Computed values

Si2Te3 (P-31m) by DFT-HSE06 -> calculated band gap in the presence of spin-orbit coupling 0.00 eV [expt.: Si2Te3 (hexagonal, P-31c): band gap = 1.89 eV]
Ba2PtAuN (P4/mmm) by DFT-HSE06 -> calculated band gap in the presence of spin-orbit coupling 0.00 eV
Ru3Sn2S2 (R-3m, No. 166) by DFT-r2SCAN -> calculated band gap in the presence of spin-orbit coupling 0.00 eV
HgPd2PtO6 (Cmmm, No. 65) by DFT-r2SCAN -> calculated band gap in the presence of spin-orbit coupling 0.00 eV